near-interface indium vacancy in the Al$_2$O$_3$/As-terminated In$_{0.5}$Ga$_{0.5}$As(001) stack, 8.4 Å toward the In$_{0.5}$Ga$_{0.5}$As interior from interface 2, at the lower, As-terminated (001) face of In$_{0.5}$Ga$_{0.5}$As against Al$_2$O$_3$, 4 As neighbour shell; HISS (remark: one site in one model; a metastable level in HSE06; the defect moves or rebonds away from this site; a broken-symmetry spin state; the same calculation in HSE06 missed its lab check); trap energy E$_T$ − E$_V$ for the 0/-1 transition, with respect to the In$_{0.5}$Ga$_{0.5}$As valence band: 0.18 eV
a P vacancy near the interface of pseudomorphic In0.5Ga0.5As on InP(001), 2.3 Å into the InP from interface 1, at a site bonded to 4 In; TASK (remark: one site in one model; a metastable level in HSE06; the same calculation in HSE06 missed its lab check); trap energy E$_T$ − E$_V$ for the +1/0 transition, with respect to the In$_{0.5}$Ga$_{0.5}$As valence band: 0.54 eV; trap energy E$_T$ − E$_V$ for the 0/-1 transition, with respect to the In$_{0.5}$Ga$_{0.5}$As valence band: 0.38 eV